Computed values

According to AMSET without the carriers' screening of phonons (r2SCAN's bands fitted to HSE06's, with spin-orbit coupling), Cu₂Ga₂Te₃Se (C2) has a hole drift mobility μ computed using AMSET at a carrier density of 10¹⁹ cm⁻³ and 600 K of 59 cm² V⁻¹ s⁻¹.